Computed values

DFT (LDA) predicts that a 2D sheet of ordered Cd0.5Zn0.5Cl2 (+1.2% biaxial strain in its plane) (remark: without LO-TO splitting) has a top zone-centre optical mode of 259 cm^-1.